First-principles data

Crystal	Symmetry	Case	Functional	Remark	Acceptor level above the VBM [eV]	Distance of the deepest charge transition level from the closer band edge [eV]
InAl<sub>3</sub>Sb<sub>4</sub>	P-43m, No. 215	point defect Fe<sub>Al</sub>	r2SCAN+rVV10, against HSE06's band edges	-	0.53	0.53
In<sub>3</sub>GaP<sub>4</sub>	P-43m, No. 215	point defect Fe<sub>In</sub>	r2SCAN, against HSE06's band edges	-	0.87	0.70
wurtzite GaN	P63mc	Hg on Ga's site	r2SCAN, against HSE06's band edges	-	0.93	0.93
SnGe<sub>4</sub>Te<sub>4</sub>Se	R3m, No. 160	point defect Na<sub>Sn</sub>	a hydrogen-like model (on r2SCAN's band mass)	a hydrogen-like estimate	0.00	0.00
RbErZnSe3	Cmcm	Ba on Er's site	r2SCAN+rVV10, against HSE06's band edges	4f levels left out	0.73	0.73
zinc-blende GeSi	-	point defect Ni<sub>Si</sub>	r2SCAN, against HSE06's band edges	-	0.59	0.51
Ga<sub>4</sub>As<sub>3</sub>P	P-43m, No. 215	point defect Fe<sub>Ga</sub>	r2SCAN, against HSE06's band edges	-	0.71	0.71
Ag<sub>6</sub>SiO<sub>4</sub>(SO<sub>4</sub>)	I4<sub>1</sub>/amd, No. 141	point defect P<sub>S</sub>	r2SCAN, against HSE06's band edges	-	0.08	0.08
Mg<sub>2</sub>Cd<sub>3</sub>TeS<sub>4</sub>	I-4m2, No. 119	point defect Sb<sub>Te</sub>	r2SCAN+rVV10, against HSE06's band edges	-	1.09	0.68
Ga3AsTe2Se	Cm	Fe on Ga's site	r2SCAN+rVV10, against HSE06's band edges	-	0.64	0.64
Pb<sub>4</sub>Zr<sub>3</sub>TiO<sub>12</sub>	I4mm, No. 107	point defect O<sub>i</sub>	r2SCAN, against HSE06's band edges	-	1.30	1.30
Ag<sub>2</sub>Al<sub>2</sub>SeS<sub>3</sub>	C2, No. 5	point defect Ni<sub>Al</sub>	r2SCAN, against HSE06's band edges	-	1.23	1.23